Measurements on MnB2 (P6/mmm) find a Debye temperature of 630 K (calorimetric, low temperature, acoustic modes only convention, low-temperature heat capacity). When AlB2-type manganese diboride is calculated with PBE0, the Debye temperature is 912 K.
In the lab, Mo2BC (Cmcm) shows a Debye temperature of 529 K (orthorhombic, calorimetric, counted per Mo atom only). When orthorhombic Mo2BC (molybdenum borocarbide) (Cmcm) is calculated with PBE0, the Debye temperature is 757 K.
We ran PBE0 on CaMn2O4 marokite and found that its Debye temperature is 611 K.
We ran r2SCAN0 on rhombohedral Li2MoO4 (lithium molybdate) (R-3) and found that its Debye temperature is 355 K.
When hexagonal GdAgGe (P-62m) is calculated with HSEsol, the Debye temperature is 308 K.
We ran r2SCAN0 on hexagonal EuAuSb (P6_3/mmc) and found that its Debye temperature is 213 K.